We ran LAK on r2SCAN geometries on an In atom (bonded to 5 O; 3.78 Å from the defect) at an O vacancy holding two H (charge 0; as two H on metals; the missing O was bonded to 2 In and 2 Zn; nearest metals Zn at 1.9 Å, In at 2.2 Å, Zn at 2.5 Å, In at 2.5 Å and Zn at 3.0 Å) in amorphous multicomponent oxide with In, Ga and Zn cations in a mole ratio of 3:1:1 (remark: such values missed their lab check, which had only other elements; a learned potential made the glass) and found that its ¹¹⁵In nuclear quadrupole coupling constant (C_Q) is 288 MHz.
When Ba on Al's site in wurtzite AlN (space group P63mc) is calculated with hybrid DFT (HSE06) (remark: not checked against measurements), the ZPL (e⁻ capture at q = 0) is 4.07 eV, the dFC (electron capture, initial charge state 0) is 0.83 eV, the average phonon energy ⟨ħω⟩ for electron trapping at a defect of charge 0 is 73 meV, the lower limit of the Huang-Rhys parameter for electron capture at q = 0 is 11.3, the classical barrier for electron capture by multiphonon emission at a center of charge 0 is 3.16 eV and the peak photon energy emitted if electron capture by the 0 charge state is radiative is 3.24 eV.
When the reactant complex of the gas-phase abstraction Ru(C6H6)(chd) + OH → Ru(cyclo[CH2CHCHCHCHCH])(C6H6) + H2O (doublet; chd: 1,3-cyclohexadiene) is calculated with PW6B95-D3(BJ)//ωB97X-D3(BJ) (remark: not checked against measurements), the H − H(separated reactants) at 298 K is -138.7 kJ/mol.
When the gas-phase dissociation Ge(OMe)⁺ → Ge + OCH3⁺ (rearranged) is calculated with ωB97M-V//ωB97X-D3(BJ) (remark: not checked against measurements; an atom's spin-orbit lowering may be too small), the dissociation energy D_0 is 4.38 eV.
We ran PW6B95-D3(BJ)//ωB97X-D3(BJ) on the gas-phase ligand exchange MoO2Br2 + SiH3N(CH3)2 → MoO2(N(CH3)2)Br + SiH3Br (remark: not checked against measurements) and found that its ΔH_rxn at 298 K is -23.8 kJ/mol.
When the Sn_Te defect in α-tellurium dioxide (space group P41212) is calculated with r2SCAN with HSE06 band edges (remark: a further charge may be stable), the highest stable charge q is 0.00 e and the lowest charge state that is stable is -2 e.
When the 1/2⟨110⟩{001} edge dislocation in indium arsenide (space group F-43m) (Burgers vector 1/2⟨110⟩, line along ⟨110⟩, glide plane (001), core structure: 5/7 ring, dipole array with cores 21 Å apart) is calculated with DFT (r2SCAN) (remark: the same calculation in HSE06 missed its lab check; the cell has little or no gap, so it may not be converged; the crystal between the cell's cores is strongly sheared), the energy of the highest occupied state above the bulk valence band maximum, taken over both cores, for a bulk band gap of 0.08 eV is 0.22 eV and the lowest unoccupied state above the bulk valence band maximum, over both dislocation cores, for a bulk band gap of 0.08 eV is 0.26 eV.
We ran r2SCAN+rVV10 on a 6-atom Al cluster on graphene (unreacted with the surface) (remark: this method missed its lab check; the program warned about an electronic state) and found that its energy of the heaped or upright form less the flat-lying form is -0.79 eV.